Calculated properties

Task: estimate the HSEsol result for Au2InBi (P4/mmm) (remark: doubtful: the k-mesh, or the interpolation on it, may be too coarse).
Answer: atomic volume 23.6 A^3/atom

Task: estimate the MACE-MPA-0 (machine-learned potential) result for ScPt5P (P4/mmm).
Answer: bulk elastic modulus 212 GPa

Task: estimate the r2SCAN meta-GGA result for In3NP2 (P3m1) (+1.6% equibiaxial strain in (0001), other strain components zero).
Answer: nearest-neighbor distance averaged over all atoms 2.383 angstrom, shortest In nearest-neighbour distance 2.180 angstrom and first-shell In bond distance (max.) 2.565 angstrom

Task: estimate the HSE06 hybrid DFT result for Pt2FeNi2Si2 (C2/m) (spins parallel) (remark: doubtful: the cells may be in different spin or electronic states, so their differences needn't come from the stated change).
Answer: total magnetic moment per atom 0.47 μB/atom